Computed values

Within r²SCAN, ZrSi5C6 in R3 (in the TiSi5C6 lattice) is found to have a static dielectric constant of 13.9.